Crystal; Symmetry; System; Method; Remark; Result
manganese(II) tungstate; #63; neutral oxygen vacancy (3-fold site), 36-atom cell; HSE; not the ground state; "calculated largest energy gap near the Fermi level 2.850 eV; calculated ε(lowest unoccupied) − ε(highest occupied) 2.850 eV; M_tot per cell 30 μ_B; maximum atom-resolved spin moment 4.412 μ_B"
Ba3ZrTa2O9; #123; neutral interstitial zirconium, 30-atom cell, from the pure elements; AM05; doubtful: it includes the strain energy of another functional's geometry; formation energy E_f 6.43 eV